Computed values

Formula, Symmetry, Theory, Result, experiment
Rb2Mo6Se3S3, P-6, r2SCAN+rVV10, mass density 5.60 g/cc; decomposition energy (negative if stable) 2 meV atom⁻¹; atomisation energy per atom 4.82 eV per atom; Fermi-level density of states 0.01 per eV per atom, -
LiCo₅, Cmmm, r2SCAN meta-GGA, mass density 7.69 g/cc; decomposition energy (negative if stable) 72 meV atom⁻¹; atomisation energy per atom 4.14 eV per atom; Fermi-level density of states 0.75 per eV per atom, -
NaUO₃, Im-3, r2SCAN meta-GGA, mass density 7.15 g/cc; decomposition energy (negative if stable) 10 meV atom⁻¹; atomisation energy per atom 6.14 eV per atom, "NaUO3 (orthorhombic CaTiO3 type, Pnma): density = 7.2 g/cm³ (X-ray density, X-ray powder diffraction)"
NiHg, Pm-3m, r2SCAN meta-GGA, mass density 14.31 g/cc; atomisation energy per atom 2.33 eV per atom; Fermi-level density of states 0.58 per eV per atom, "NiHg (AuCu (L1_0) type, P4/mmm): density = 15.4 g/cm³ (X-ray density, X-ray diffraction)"
Ni2Au7Ga3, Pmmm, r2SCAN meta-GGA, mass density 14.90 g/cc; decomposition energy (negative if stable) 42 meV atom⁻¹; atomisation energy per atom 3.62 eV per atom; Fermi-level density of states 0.35 per eV per atom, -
HB₂O₂, Fdd2, DFT (PBE), mass density 0.62 g/cc; decomposition energy (negative if stable) 126 meV atom⁻¹; atomisation energy per atom 5.68 eV per atom, -
CrGeO₃(OH), Pm, r2SCAN meta-GGA, mass density 5.28 g/cc; decomposition energy (negative if stable) 26 meV atom⁻¹; atomisation energy per atom 4.87 eV per atom, -
NaClF₄, C2/m, r2SCAN meta-GGA, mass density 2.67 g/cc; atomisation energy per atom 2.46 eV per atom, -
CoFe₃O₆, Cm, r2SCAN+U, mass density 4.89 g/cc; decomposition energy (negative if stable) 62 meV atom⁻¹, -
Co2Si3, P-4c2, DFT-LDA, mass density 5.80 g/cc; Fermi-level density of states 0.77 per eV per atom, -
Li3CuO2(O2)2, C2/m, DFT (PBE), mass density 3.13 g/cc; decomposition energy (negative if stable) 53 meV atom⁻¹; atomisation energy per atom 3.70 eV per atom; Fermi-level density of states 0.24 per eV per atom, -
YNi₂Sn, P6₃/mmc, r2SCAN meta-GGA, mass density 7.67 g/cc; decomposition energy (negative if stable) 30 meV atom⁻¹; atomisation energy per atom 4.68 eV per atom; Fermi-level density of states 0.55 per eV per atom, -
hexagonal GeO₂, -, r2SCAN meta-GGA, mass density 4.26 g/cc; atomisation energy per atom 4.95 eV per atom, "density = 4.23 g/cm³ (trigonal, C8 type), cohesive energy = 4.9094 eV per atom (hexagonal, 0 K)"
Cs2UO4, I4/mmm, r2SCAN meta-GGA, mass density 6.50 g/cc; decomposition energy (negative if stable) -111 meV atom⁻¹; atomisation energy per atom 5.44 eV per atom, "density = 6.57 g/cm³ (ceramic, 298 K, theoretical density from X-ray lattice parameters, hot-pressed sample, powder XRD)"
Cs2AgLaF6, Fm-3m, r2SCAN meta-GGA, mass density 4.89 g/cc; decomposition energy (negative if stable) 58 meV atom⁻¹; atomisation energy per atom 4.49 eV per atom, -
MgCrAs, P4/nmm, r2SCAN meta-GGA, mass density 4.74 g/cc; atomisation energy per atom 3.16 eV per atom; Fermi-level density of states 0.013 per eV per atom, -
NaBO₂, R-3m, r2SCAN meta-GGA, mass density 2.06 g/cc; decomposition energy (negative if stable) 164 meV atom⁻¹; atomisation energy per atom 5.51 eV per atom, NaBO2 (R-3c): density = 2464 kg/m³ (298 K)
BaAg₄TeSe₂, P4/mmm, r2SCAN+rVV10, mass density 7.27 g/cc; decomposition energy (negative if stable) 44 meV atom⁻¹; atomisation energy per atom 3.49 eV per atom, -
La₃SmAl₂, Pmc2₁, r2SCAN meta-GGA, mass density 5.70 g/cc; decomposition energy (negative if stable) 22 meV atom⁻¹; Fermi-level density of states 0.91 per eV per atom, -
SrMg₂N₂, P-3m1, r2SCAN meta-GGA, mass density 3.80 g/cc; decomposition energy (negative if stable) -30 meV atom⁻¹; atomisation energy per atom 3.83 eV per atom, -
Ga(OH)F2, C2/c, r2SCAN meta-GGA, mass density 4.53 g/cc; decomposition energy (negative if stable) -15 meV atom⁻¹; atomisation energy per atom 4.19 eV per atom, -
Sr2ZnN2, I4/mmm, r2SCAN meta-GGA, mass density 4.70 g/cc; decomposition energy (negative if stable) -150 meV atom⁻¹; atomisation energy per atom 3.65 eV per atom, -
SnNbS₂, P6₃/mmc, r2SCAN meta-GGA, mass density 5.41 g/cc; decomposition energy (negative if stable) 0 meV atom⁻¹; atomisation energy per atom 4.89 eV per atom; Fermi-level density of states 0.28 per eV per atom, "density = 5.51 g/cm³ (X-ray density, X-ray powder diffraction)"
Hf₂SnO₆, Cmmm, r2SCAN meta-GGA, mass density 8.49 g/cc; decomposition energy (negative if stable) 30 meV atom⁻¹; atomisation energy per atom 6.80 eV per atom, -